Simulation summary

* BiGaTa2Se8 in P2, sheet, 1 layer: optB88-vdW VBM depth below vacuum 5.86 eV
* SnGe5S3Se3, two-dimensional (2D) nanosheet: rev-vdW-DF2 (remark: doubtful) VBM depth below vacuum 4.66 eV
* 1T-PtSe2 in P-3m1, sheet, 1 layer: PBE VBM depth below vacuum 5.65 eV
* CsICl2 in R-3m, (10-10) surface, 5.4 Å film: HSE06@PBE VBM depth below vacuum 6.58 eV